Calculated properties

| Crystal | Space group | Case | Functional | Remark | Result |
|---|---|---|---|---|---|
| In4SiO8 | C2/m | - | PBEsol | without LO-TO splitting | top optical phonon 864 cm⁻¹ |
| KAuH2 | Immm | - | M06 | - | calculated smallest direct gap 2.863 eV |
| MnPtCu2 | I4/mmm | ε_[110] = +3%, uniaxial | HSE06 | - | net moment 1.14 μB per atom |
| Ta2Nb3HfC6 | P3m1 | at the lattice parameters of Ta2Nb3VC6 | HSE06 | - | calculated band gap 0.00 eV |